## amorphous HfO2 with a surface F density of 6.7 nm⁻², bis(cyclopentadienyl)ruthenium adsorbed, 1.19 nm² surface unit cell
optB88-vdW//r²SCAN+rVV10 results
remark: not checked against measurements; one patch of a glass that a learned potential made; the slab has a lower form
non-dissociative adsorption energy (negative if bound): -1.14 eV

## Ru(0001) surface with a full monolayer of hydrogen adsorbed at fcc sites, bis(cyclopentadienyl)ruthenium adsorbed, 1.01 nm² surface unit cell
rev-vdW-DF2//r²SCAN+rVV10 results
remark: not checked against measurements
non-dissociative adsorption energy (negative if bound): -0.52 eV

## clean (100)-oriented TiN surface, RuO4 adsorbed on a full inhibitor layer of methanethiol (bound by MeSH → CH3S* + ½ H2; 6.2 per nm²), 1.78 nm² surface unit cell
r²SCAN+rVV10 results
remark: not checked against measurements
non-dissociative adsorption energy (negative if bound): -2.23 eV

## bare Cu(111), tricarbonyl(trimethylenemethane)ruthenium adsorbed, 0.88 nm² cell
rev-vdW-DF2//r²SCAN+rVV10 results
remark: this method missed its lab check on desorption; a lower, reacted state exists
non-dissociative adsorption energy (negative if bound): -0.19 eV

## methylated amorphous SiO2 as a model for SiOCH, with 2.8 Si–CH3 nm⁻² and 1.4 OH nm⁻², tricarbonyl(trimethylenemethane)ruthenium adsorbed on a full inhibitor layer of (tert-butyl)(dimethylamino)dimethylsilane (bound by SiMe2(tBu)(NMe2) + H* → SiC6H15* + C2H7N; 0.7 per nm²), 1.45 nm² surface unit cell
ωB97M-V//r²SCAN+rVV10 results
remark: not checked against measurements; one patch of a glass that a learned potential made; the slab may have a lower form
non-dissociative adsorption energy (negative if bound): -0.63 eV

## W (110), bare, dichlorobis(cyclopentadienyl)hafnium adsorbed on a full inhibitor layer of aniline (bound by aniline → C6H6N* + ½ H2; 2.7 per nm²), 1.48 nm² surface unit cell
rev-vdW-DF2//r²SCAN+rVV10 results
remark: not checked against measurements
non-dissociative adsorption energy (negative if bound): -0.78 eV